Calculated properties

HSE gives Rb2TeO4 (I4/mmm) (remark: doubtful: two programs disagree under PBEsol) a theoretical minimum direct band gap of 3.750 eV. GGA-PBEsol gives B2 CoHf (No. 221) (using the CoIn cell parameters) an average DOS within approximately ±0.2 eV of the Fermi level of 1.042 states/eV per atom, a Fermi velocity averaged over the Fermi surface of 4.065 10⁵ m/s, a spin polarization around the Fermi energy of -12.33 % and a largest on-site spin moment of 0.417 μ_B. GGA-PBEsol gives CuAuGa$_{2}$S$_{4}$ (No. 82) (remark: without LO-TO splitting) a highest optical phonon frequency at Γ of 359 cm⁻¹. PBEsol+U gives La2FeAlO6 (I4/m) (remark: not the ground state) a magnetization M of 0.50 μB per atom.